DFT results

Calculations on a skutterudite FeAs₃(2 0 1) slab with DFT-r2SCAN yield a surface energy of 1.0 J m⁻².
Calculations on a Hg₂Ag₂Sr₃P₄(0001) slab (space group P3̄m1, trigonal) with r²SCAN+rVV10 yield a surface energy of 0.5 J m⁻².
With DFT-r2SCAN, we obtain for the (10-10) surface of 6H-SiC (space group P63mc) a surface energy of 3.6 J m⁻². In the lab, SiC (hexagonal, P63mc) shows a mean surface energy of 3 J/m².
Calculations on the (100) surface of CdFeO3 (space group Pnma) with DFT-r2SCAN yield a surface energy of 0.9 J m⁻².